First-principles data

* Rh2CoBi (I4/mmm), spins 120° spiral: HSE12s magnetization M 0.00 μB per atom